At the r²SCAN level, α-cristobalite GeO2 shows an elastic constant (C11) of 47.9 GPa, an elastic constant (C12) of 2.7 GPa, an elastic constant (C13) of 9.7 GPa, an elastic constant (C33) of 42.8 GPa, an elastic constant (C44) of 46.6 GPa and an elastic constant (C66) of 12.8 GPa.